crystal  symmetry  theory  energy relative to the P-3m1 order [meV/atom]
ordered Sc$_{0.5}$Ga$_{0.5}$N  P3m1  PET-OMAD-S (machine-learned potential)  1.431